Computed values

MoC in I4_1md by r²SCAN => ΔE_f -0.1 eV/atom [expt.: MoC (phase not stated): formation enthalpy = -8.368 kJ/mol (298 K)]
CsOH in Pnma by r²SCAN => net spin moment 0.0 μ_B/atom